Calculated properties

1. tetragonal lutetium oxide iodide (LuOI) (space group No. 129): PBE+D3(BJ) static permittivity 15
2. trigonal Sc2InN3 (space group No. 164): DFT (LDA) static permittivity 44